Computed values

Formula & System & Method & Remark & Anharmonicity-corrected wavenumber (Morse model) [cm⁻¹] \\
\hline
β-Si3N4(0001) surface terminated with 6.0 NH2 and 6.0 NH per nm² & band of the less bonded N-H stretch of hydrogen-bonded NH2 bonded to Hf and Si (one mode per cell) at the reacting site after the step N-H* + HfI4 → N-HfI3* + HI, in-plane cell area of 1.5 nm² & r2SCAN+rVV10 & such values missed their lab check in r2SCAN+rVV10; the product may have lower forms; rough for a hydrogen-bonded group & 3244 \\
hydroxylated α-cristobalite SiO2(101) (single silanols, 4.9 OH/nm²) & band of the O-H stretch of weakly hydrogen-bonded OH bonded to Hf and Si (one mode per cell) at the reacting site after the step Hf-O-H* + TiCl4 → Hf-O-TiCl3* + HCl (earlier: HfCl4 binds at O-H and loses Cl as HCl, then H2O replaces the grafted group's Cl with OH, releasing HCl (three times)), in-plane cell area of 1.6 nm² & r2SCAN+rVV10 & such values missed their lab check in r2SCAN+rVV10; the product may have lower forms; rough for a hydrogen-bonded group & 3331 \\